Compound & Case & Method & Remark & Domain-wall motion barrier without the defect, for the same wall area [eV] \\
\hline
Al in place of Hf paired with a vacancy of O at the head-to-tail 90° domain wall on (011) in polar orthorhombic (Pca21) HfO2 & a twin that exchanges b and c, by the operation (a,c,b), charge +1, defect at (0.5, 0, 0.5) and (0.25, -0.25, 0.75) of the non-polar parent's cell, 3-fold O site, one defect per 74 Å² of wall, wall moving with oxygen staying in its cation tetrahedron & PBEsol on r²SCAN+rVV10 geometries & not checked against measurements & 0.079 \\
Al_Zr–V_O pair at the 180° domain wall lying in the (010) plane of the polar o-phase (Pca2₁) of ZrO$_2$ & defect complex of charge +1 at (0, 0, 0) and (0.25, -0.25, -0.25) in the paraelectric parent cell, 3-coordinated O site, one per 54 Å² of wall, tetragonal pattern unreversed, polar layers unshifted, oxygen staying within its cation tetrahedron as the wall advances & r²SCAN on r²SCAN+rVV10 geometries & not checked against measurements & 0.056 \\
Ta replacing Hf together with N replacing O, at the 180° domain wall on (100) in polar orthorhombic HfO$_2$ (Pca2₁) & tetragonal pattern inverted, polar layers in register, defect in charge state 0 at (0, 0, 0) and (0.25, -0.25, 0.25) (non-polar parent cell), 3-fold O site, wall coverage 1 per 51 Å², O-crossing path for wall motion through the cation plane & PBEsol on r²SCAN+rVV10 geometries & not checked against measurements & 0.103 \\
La_Hf–V_O pair at the 180° domain wall lying in the (100) plane of the polar o-phase (Pca2₁) of HfO$_2$ & tetragonal pattern inverted, polar layers in register, defect in charge state +1 at (0, 0, 0) and (-0.25, -0.25, 0.25) (non-polar parent cell), 3-fold O site, wall coverage 1 per 51 Å², O-crossing path for wall motion through the cation plane & LDA on r²SCAN+rVV10 geometries & not checked against measurements & 0.124 \\
Fe in place of Hf at the 180° domain wall on (010) in polar orthorhombic (Pca21) Hf0.5Zr0.5O2 & with the tetragonal pattern reversed and the polar layers in register, which is locally Pbca, cations ordered in planes that alternate along c, charge -1, defect at (0, 0, 0) of the non-polar parent's cell, one defect per 53 Å² of wall, wall moving with oxygen crossing the cation plane & r²SCAN on r²SCAN+rVV10 geometries & not checked against measurements & 0.774 \\